First-principles data

InMnCu2 (Fm-3m) by DFT-LDA -> calculated VBM–CBM gap 0.00 eV
NbTaSrLi2O7 (I4mm), 1 + 1 superlattice by GGA-PBE -> ΔEf -2.75 eV/atom